Simulation summary

We ran PET-MAD-S 1.6 (machine-learned potential) on monoclinic Cu2GeS3 [Cc] and found that its cell volume per atom is 18.3 Å³/atom.